First-principles data

compound	functional	remark	conduction-band offset ΔEc (La0.5Sc0.5O0.91N0.39 relative to GaN) [eV]
GaN–La0.5Sc0.5O0.91N0.39 interface	r2SCAN with hybrid band edges	a learned potential made the glass; this method failed a lab check: barrier for electrons	0.998